When a substitutional fluorine impurity at the oxygen site (site 2 of 3) in orthorhombic Li3CrO4 (lithium chromium oxide) (Pmn21) (doped with 6.25% fluorine) is calculated with PBEsol (remark: doubtful: the moment doesn't fit the electron count, so bands are partly filled on this k-mesh), the cell spin magnetic moment is 4.053 μ_B and the largest on-site spin moment is 1.721 μ_B.

We ran r2SCAN+D3(BJ) on a neutral Mo vacancy (next to 4 S and 2 Se) in Mo2SSe3 (Imm2) (24-atom cell) (remark: doubtful: the moment doesn't fit the electron count, so bands are partly filled on this k-mesh) and found that its cell spin magnetic moment is 2.124 μ_B and its largest on-site spin moment is 0.363 μ_B.

We ran PBE on Se substituting for P in Al4P3N (P-43m) (1 in 12) (remark: doubtful) and found that its cell spin magnetic moment is 0.327 μ_B and its largest on-site spin moment is 0.007 μ_B.

We ran r2SCAN on a neutral indium monovacancy (site 3 of 3) in triclinic In3GaAl2N6 (indium gallium aluminum nitride) (P1) (24-atom host supercell) and found that its cell spin magnetic moment is 3.001 μ_B and its largest on-site spin moment is 0.557 μ_B.

When a neutral gallium monovacancy in trigonal Cu2GaAlO4 (copper gallium aluminum oxide) (P-3m1) (32-atom host supercell) is calculated with PBEsol (remark: doubtful), the cell spin magnetic moment is 3 μ_B and the largest on-site spin moment is 0.232 μ_B.

We ran PBEsol on a substitutional indium impurity at the tin site (site 2 of 2) in rhombohedral MgCdSn2O6 (magnesium cadmium tin oxide) (R3) (doped with 25% indium) (remark: doubtful) and found that its cell spin magnetic moment is 1 μ_B and its largest on-site spin moment is 0.114 μ_B.

We ran PBEsol on a neutral Cr vacancy (6-fold site) in a sheet of Cr3AlO4Cl4 (24-atom cell) and found that its cell spin magnetic moment is 12 μ_B and its largest on-site spin moment is 2.348 μ_B.

We ran PBEsol on a neutral Cs vacancy (8-fold site) in Cs3NbO8 (I-42m) (48-atom cell) and found that its cell spin magnetic moment is 1 μ_B and its largest on-site spin moment is 0.061 μ_B.